Calculated properties

When a neutral vacancy on the antimony sublattice in Zr4GaSb (P4/mcc) (periodic cell with 24 atoms) is calculated with HSE06, the density of electronic states g(E) within roughly 0.4 eV on either side of the Fermi level is 0.599 states/eV per atom.